Computed values

alpha-quartz SiO2 in P3221, vacancy of Si, charge -1, spin 1/2, about C1 symmetry, nucleus: O with 1 Si at 1.64 Å, with the most spin by HSE06 (remark: this charge is never the stable one) -> p-orbital spin population in the atom's PAW sphere 0.704 electrons
beta-silicon nitride, substitutional manganese on the silicon site, charge -2, spin 5/2, about Cs symmetry, nucleus: N with 3 Si at 1.73 to 1.76 Å, 3.05 Å from the atom with the most spin by HSE06 -> p-orbital spin population in the atom's PAW sphere 0.008 electrons
m-hafnium oxide, substitutional manganese on the hafnium site, charge -2, spin 5/2, about C1 symmetry, nucleus: O with 3 Hf at 2.09 to 2.15 Å and 1 Mn at 2.44 Å, 2.44 Å from the atom with the most spin by HSE06 -> p-orbital spin population in the atom's PAW sphere 0.016 electrons
α-alumina, oxygen self-interstitial, charge +2, spin 1, about C1 symmetry, nucleus: O with 1 O at 1.33 Å and 1 Al at 1.87 Å, part of the defect and with the most spin by HSE06 (remark: a lower, rearranged state exists; the ground state is unsure) -> p-orbital spin population in the atom's PAW sphere 0.635 electrons